Zn3CuAu2Sc3 (P-62m) by r²SCAN+SOC → DOS near EF (about ±0.2 eV) 0.574 states/eV per atom
6R-CaSi2 (R-3m) by HSE → DOS near EF (about ±0.2 eV) 0.121 states/eV per atom
Cu2GeTe3 (Cm), Pt_Cu defect, 1 of 10 replaced by r²SCAN+SOC (remark: doubtful: it includes the strain energy of another functional's geometry) → ΔE_sub 0.45 eV
Ni2Ti4P3 (Amm2), Zr_Ti defect (site 1 of 3), 1 of 16 replaced by r²SCAN → a-axis lattice constant 3.477 angstrom, cell length b 10.79 angstrom, lattice parameter c 6.352 angstrom, mean dopant–neighbour distance over the 11 closest atoms 2.745 angstrom, relative change in mean atomic volume 1.251 %
Pb4HgSe4Te (I4mm) by GGA-PBEsol → calculated Eg 0.00 eV
(110) ordered CdSe0.5Te0.5 surface (Pmc21), 11.5-Å-thick slab by LDA → CBM depth below vacuum 4.59 eV
(110) CoRh2Ru surface (P4/mmm), 5.6-Å-thick slab by LDA → net spin moment 0.34 μ_B/atom
InSc4Y3N8 (Cm), neutral Sc_Y defect (site 1 of 3), 32-atom host supercell, chemical potentials taken from the elemental phases by GGA-PBEsol → defect formation energy -0.45 eV
BiHgAs (R3m) by PET-OMAD-S (machine-learned potential) → bulk modulus B0 25 GPa
InBi (Cmce), neutral Bi-on-In antisite, 32-atom cell by WC → DOS near EF (about ±0.4 eV) 0.556 states/eV per atom
Al5AgNi4 (P4/mmm) by MACE-MPA-0 (machine-learned potential) (remark: without LO-TO splitting) → maximum zone-center phonon frequency (no LO-TO splitting) 332 cm-1
Ti2TaNbN4 (I4/mmm), (100) surface, 4.3 Å film by HSE (remark: doubtful) → vacuum work function 2.55 eV
(100) Mn3Sr2As2O2 surface (I4/mmm), 5.8-Å-thick slab by r²SCAN → net spin moment 1.40 μ_B/atom
Sn2Co3Se2 (R-3m), I_Se defect, 1 of 8 replaced by GGA-PBEsol (remark: doubtful: the smearing may have much effect on the result) → net magnetic moment of the simulation cell (spin only) 3.898 μ_B, highest spin magnetic moment among all atomic sites 0.394 μ_B
Cu3FeHf4 (Pmmm), Pd_Cu defect (next to 4 Cu, 2 Fe and 8 Hf), 1 of 12 replaced by GGA-PBEsol → DOS near EF (about ±0.4 eV) 0.800 states/eV per atom
Al6PAs3Sb2 (Pm), neutral V_Sb defect (site 2 of 2), 24-atom supercell by HSE → calculated ε(lowest unoccupied) − ε(highest occupied) 0.000 eV